Calculated properties

| Formula | Space group | Functional | Density of states effective mass for electrons [m_0] | N$_c$ at room temperature [cm^-3] | Energy separation to the next conduction band [eV] | Hole effective mass [m_0] | m$_h$* (DOS) [m_0] | Effective density of states in the valence band at room temperature [cm^-3] |
|---|---|---|---|---|---|---|---|---|
| Cs2LiScAt6 | Fm-3m | r²SCAN+rVV10 | 8.1 | 5.8e+20 | 0.00 | 0.95 | 3.7 | 1.8e+20 |